DFT results

r²SCAN0 run on BaPbAl4S8 (#89) (remark: doubtful: it includes the strain energy of another functional's geometry) finished: energy of mixing from BaAl2S4 and PbAl2S4 in the P4/nbm structure = 4.782 meV/atom